{"compound": "wurtzite gallium nitride", "space_group": "P63mc, #186", "system": "vacancy-F pair (V(Ga)–F(N)), net spin 2 μB at charge +1 and 1 μB at charge 0", "method": "HISS", "remark": "the spin is unsure; such values missed their lab check", "spectral width of the emission at T = 0 K (e⁻ capture, initial q = +1) [eV]": 0.45, "luminescence band width at 0 K for capture of a hole by the defect with charge 0 [eV]": 0.42}
{"compound": "4H-SiC", "space_group": "P63mc", "system": "Co on Si's site, on the hexagonal site of Si, net spin 0 μB at charge +1 and 1 μB at charge 0", "method": "HISS", "remark": "such values missed their lab check", "spectral width of the emission at T = 0 K (e⁻ capture, initial q = +1) [eV]": 0.37, "luminescence band width at 0 K for capture of a hole by the defect with charge 0 [eV]": 0.36}